monoclinic CaF6Zr in C2/m, no. 12 by DSH => theoretical minimum direct band gap 14.05 eV
AlS in P63/mmc, on the lattice of GaS by sX-LDA => theoretical minimum direct band gap 2.678 eV
Ba3SrNb2O9 in P-3m1, +1% uniaxial strain along [11-20] by evGW0@r2SCAN => theoretical minimum direct band gap 4.912 eV
cubic ordered Sc0.75In0.25N in Pm-3m, no. 221, -3% uniaxial strain along [111] by HSE06 => theoretical minimum direct band gap 1.572 eV
rhombohedral ordered Mg1.5Zn0.5SiO4 in R-3m, no. 166 by PBEsol+D3 => theoretical minimum direct band gap 3.725 eV
hexagonal AsFTe in P63mc, no. 186 by HSE06 => theoretical minimum direct band gap 1.896 eV
orthorhombic Ag2O3 in Fdd2, no. 43, -1.5% uniaxial strain along [001] by r²SCAN => theoretical minimum direct band gap 0.859 eV
rhombohedral CdIn4P4Se in R3m, no. 160, +3.6% shear strain between [1-100] and [11-20] by GW (G0W0 from r2SCAN) => theoretical minimum direct band gap 1.104 eV
CsVOBrCl3 in P1, -2% biaxial strain in the (100) plane by r²SCAN => theoretical minimum direct band gap 1.109 eV
tetragonal Br4CsGeRb in I4mm, no. 107, +2% biaxial strain in the (110) plane, other dimensions held by LDA => theoretical minimum direct band gap 1.252 eV
tetragonal Cu4La4O4SSe3 in P4mm, no. 99 by HSE06 => theoretical minimum direct band gap 2.720 eV
rhombohedral CaO6TiY2 in R3, no. 146, on the lattice of CaIn2TiO6 by PBEsol => theoretical minimum direct band gap 3.753 eV
monoclinic Al2GaN2P in Cm, no. 8 by HSE06 => theoretical minimum direct band gap 0.939 eV
orthorhombic CaHN in Pnma, no. 62, on the lattice of SrHN by evGW0@r2SCAN => theoretical minimum direct band gap 3.521 eV
rhombohedral AlLiS2 in R-3m, no. 166, on the lattice of LiRhS2 by PBEsol => theoretical minimum direct band gap 2.713 eV
monoclinic CdGaScSe2Te2 in C2, no. 5 by HSE06 => theoretical minimum direct band gap 2.417 eV